Calculated properties

crystal; space group; system; method; remark; highest zone-center phonon [cm⁻¹]
InCu₂PSe₄; I4̄2m, tetragonal; -; vdW-DF-cx; without LO-TO splitting; 230
CdZn₄S₄Te; R3m, rhombohedral; -; Stillinger-Weber (force field); without LO-TO splitting; 447
LaBiO₂Se; P2₁/m, monoclinic; +3% strain applied along the [001] axis; GGA-PBEsol; without LO-TO splitting; 430
Cd4SSeTe2; R3m; +0.5% biaxial strain in the (0001) plane; Stillinger-Weber (force field); without LO-TO splitting; 341